DFT results

| crystal | space group | case | method | remark | result |
|---|---|---|---|---|---|
| the reaction SiClN(C(CH3)(NCH3))(CH3)* → Me-amd* + SiCl* on Si-terminated IrSi(011) (axes b < a < c) | - | Me-amd: N,N'-dimethylacetamidinate | rev-vdW-DF2 | this method missed its lab check | activation energy from the adsorbed reactant 0.96 eV |
| beta-Si3N4 | - | H_i-Ge_Si complex, charge +1, C1 symmetry, local vibrational mode: the 3rd highest of 4, a bend or wag of H across its bond to N | DFT-r2SCAN | - | isotopic shift in harmonic frequency on replacing ¹⁴N with ¹⁵N at a site 1.07 Å from the defect's H -1.7 cm^-1 |
| a-InGaZnO4 cooled at a rate of 3 × 10¹² K/s | - | O atom (bonded to 1 In, 2 Ga and 1 Zn; 2.71 Å from the defect) at an O vacancy (charge 0; the missing O was bonded to 3 In and 1 Zn; nearest metals In at 1.4 Å, In at 2.0 Å, In at 2.7 Å, Zn at 2.7 Å and Ga at 3.1 Å) | DFT-r2SCAN | not checked against measurements; a learned potential made the glass; it may ionize in a larger cell; with the core hole its sign may differ | O 1s binding energy shift in the initial-state approximation, relative to the O mean in the pristine film 0.42 eV; initial-state contribution to the O 1s binding energy shift, referenced to the same atom with no defect present 0.37 eV |
| Rb–Ir pair (neutral atoms, isolated) | - | lowest electronic state found, spin-unrestricted | scalar-relativistic MP2 | unlike r2SCAN's | excess of α over β electrons at an interatomic distance of 2 Å 0.00 |
| clean (111) surface of copper | - | reaction C2H3O2* + NH3 → AcOH + NH2* at a full inhibitor layer of acetic acid (bound by AcOH → C2H3O2* + ½ H2; 6.7 per nm²), 1.48 nm² cell | r²SCAN+rVV10 | other bonds change too | d_TS(H–O) of the bond formed in the reaction 1.13 Å; d_TS(N–H) of the bond cleaved in the reaction 1.38 Å; shorter of the two scissile oxygen–copper bond distances at the transition state 2.03 Å; longer of the two scissile O–Cu bond lengths in the TS geometry 3.60 Å; lower limit of the transition-state imaginary frequency 357 cm^-1; zero-point energy of the transition state less that of the separated reactants 0.02 eV |
| gaseous RuO2(OH) | - | name: hydroxodioxoruthenium | r²SCAN-D4//ωB97X-D3(BJ) | not checked against measurements | first adiabatic ionization energy 9.86 eV; VEA 2.10 eV; adiabatic electron affinity EA_ad 2.53 eV; VDE of the anion 2.67 eV |
| gaseous InMe2(SH) | - | name: dimethyl(sulfanyl)indium | ωB97M-V without VV10//ωB97X-D3(BJ) | - | dipole moment 2.44 D |
| amorphous TiO2 with 4.1 OH per nm² | - | reaction BuSH → SBu* + H* (by S-H scission; BuSH = butanethiol), 1.46 nm² cell | ωB97M-V//r²SCAN+rVV10 | r2SCAN+rVV10 missed its lab check on barriers; one patch of a glass that a learned potential made | activation energy E_a referenced to the adsorbed state 0.49 eV; transition-state level, with the zero of energy at the separated reactants -0.63 eV |
| gaseous Ge(NH2)⁻ | - | triplet, anion of: amidogermanium | PBE0-D3(BJ)//ωB97X-D3(BJ) | the singlet is spin-contaminated, so the true gap is probably about twice this | singlet energy relative to the triplet (without ZPE) 0.18 eV |
| amorphous HfO2 surface bearing 6.7 OH groups per nm² | - | methoxo(methyl)bis(methylcyclopentadienyl)hafnium adsorbed on a full inhibitor layer of butylphosphonic acid (bound by BuPO3H2 + OH* → PC4H10O3* + H2O; 3.3 per nm²), 1.19 nm² cell | transition-state theory on rev-vdW-DF2//r²SCAN+rVV10 | not checked against measurements; one patch of a glass that a learned potential made; with estimated vibrations | Arrhenius E_des for intact molecular desorption at 250 °C 0.70 eV; log10 of the rate coefficient for molecular desorption in s⁻¹ at 150 °C 10.4; log10 of the rate coefficient for molecular desorption in s⁻¹ at 250 °C 12.0; log10 of the rate coefficient for molecular desorption in s⁻¹ at 350 °C 13.1 |
| hydroxylated bixbyite In2O3(111), with 3.4 bridging OH per nm², after replacing 3.4 OH per nm² by F | - | removal of one surface atom as InF3(g), 1.78 nm² cell | r²SCAN+rVV10 | not checked against measurements; an upper bound | minimum removal energy over the sites sampled, any ligands coming from the surface 7.75 eV |
| bromellite (BeO) | - | v_Be-Cu_Be complex, in the lowest form on its migration path | DFT-PBEsol | a rival form or path lies close; not checked against measurements | relaxation volume ΔV_rel of the -2 charge state, Fermi energy at the valence band edge 12.5 Å³; charge-state -2 relaxation volume, Fermi level pinned to the conduction band edge -2.9 Å³ |
| amorphous-phase Na2Si2O5 | - | reaction Si-O + H2O → Si-OH + H-O of one molecule with one Si-O bond, at one 1.56 Å bond picked as typical, with the attacked Si bonded to 4 O, and the leaving O to 1 Si and 3 Na at angles of 112°, 113° and 144° to the bond | PBE0-D3(BJ) on r²SCAN+rVV10 geometries | a learned potential made the glass | calculated gamma-point energy gap of the simulation cell before exposure to the molecule 6.20 eV; calculated Γ-point band gap of the supercell in the pre-reaction complex 6.18 eV |
| an O vacancy with added NH near the interface of amorphous Al2O3 on amorphous In3GaZn2O8 | - | 0.4 Å into the amorphous In3GaZn2O8 from interface 1 | HISS | one site in one model; a metastable level in HSE06; the glass itself may hold the carrier; includes a wider rearrangement of the stack; the same calculation in HSE06 missed its lab check | E_t − E_v (+3/+2), a-In3GaZn2O8 2.56 eV |
| the gas-phase reaction GaHCl2 → GaHCl + Cl | - | - | r²SCAN-D4//PBE0-D3(BJ) | not checked against measurements | BDE at 298 K 418.0 kJ/mol |
| clean Si(100)-p(2×2) surface with asymmetric dimers | - | C atom (bonded to 3 H and N; one of 2 alike) of intact adsorbed HNMe2, coverage 0.85 per nm² | PBEsol ΔSCF on r²SCAN+rVV10 geometries | - | C 1s binding energy (referenced to the vacuum level of the adsorbate-free surface, calibrated to one measured line) 291.39 eV |
| wurtzite ZnO | - | Pt_Zn center, charge +1, spin 1/2, about Cs symmetry, nucleus: O with 4 Zn at 1.98 to 1.99 Å, 3.4 Å from the atom with the most spin | DFT-HSE06 | - | ¹⁷O isotropic hyperfine coupling constant -11.4 MHz; anisotropic part b of the ¹⁷O hyperfine interaction (A∥ = a_iso + 2b) -2.38 MHz; C_Q(¹⁷O) 0.49 MHz; nuclear quadrupole coupling asymmetry η 0.05; site spin magnetisation (Voronoi-cell integration) 0.017 electrons; l = 0 projected spin population in the atom's PAW sphere 0.001 electrons |
| Hf0.5Zr0.5O2 + 3.12 at.% Sc + 3.12 at.% Ta (cation basis), orthorhombic Pbca, antipolar | - | stress-free, one quasi-random Hf15Zr15ScTaO64 cell | r²SCAN+rVV10 | - | volume per cation site 33.14 Å³ |
| Mo(PhEt)2 adsorbed on Mo(110) precovered with 0.6 PhEt per nm² | - | 1.75 nm² cell, PhEt: ethylbenzene | rev-vdW-DF2 | this method missed its lab check on clean surfaces | binding energy to the surface (negative if bound) -1.90 eV; adsorption energy difference from the bare surface (positive if weaker) 0.30 eV |
| Nb | Im-3m, no. 229 | freestanding 2.35 nm (110) film, 10 atomic layers | DFT-r2SCAN | not checked against measurements | excess energy with respect to bulk at 0 K 0.214 eV/atom; excess energy normalized by the nominal surface area at 0 K 2.20 J/m² |
| B2 TiOs | Pm-3m | r2SCAN structure | PBEsol + Boltzmann transport with a constant mean free path | the same calculation in r2SCAN missed its lab check | ordinary R_H at 295 K (low-field limit, negative if electron-like) 2.87 ×10⁻¹⁰ m³/C |
| H–Hg pair (neutral atoms, isolated) | - | lowest electronic state found, relative to the separate atoms | scalar-relativistic LDA | not checked against measurements | potential energy of interaction with the atoms 0.07 Å apart 8614.0 eV; potential energy of interaction with the atoms 0.1 Å apart 4900.0 eV; potential energy of interaction with the atoms 0.125 Å apart 3344.1 eV; potential energy of interaction with the atoms 0.15 Å apart 2384.0 eV; potential energy of interaction with the atoms 0.2 Å apart 1324.8 eV; potential energy of interaction with the atoms 0.25 Å apart 813.8 eV |
| F–Zr pair (neutral atoms, isolated) | - | lowest electronic state found, classical scattering by the repulsive part of the potential, by centre-of-mass energy | scalar-relativistic MP2 | not checked against measurements | σ_m at 100 eV 2.70 Å²; σ_m at 300 eV 1.66 Å²; σ_m at 1000 eV 0.841 Å² |
| Al–Nb pair (neutral atoms, isolated) | - | lowest electronic state found, relative to the separate atoms | scalar-relativistic MP2 | not checked against measurements | potential energy of interaction with the atoms 1.4 Å apart 18.45 eV; potential energy of interaction with the atoms 1.6 Å apart 7.419 eV; potential energy of interaction with the atoms 2 Å apart 0.009 eV; potential energy of interaction with the atoms 2.2 Å apart -1.472 eV; potential energy of interaction with the atoms 2.4 Å apart -1.992 eV |